Calculated properties

BEEF-vdW + harmonic transition-state theory on rescaled rev-vdW-DF2 geometries and vibrations gives sulfur ingress at the (110) face of tantalum (1.6 S atoms/nm², from its most stable site on the surface to that up to 2.15 Å deep) (remark: not checked against measurements; the saddle leads to a state with a displaced host atom) a rate constant at 200 °C expressed as log₁₀(k/s⁻¹) of -24.7, a rate constant at 300 °C expressed as log₁₀(k/s⁻¹) of -18.2 and a rate constant at 400 °C expressed as log₁₀(k/s⁻¹) of -13.7.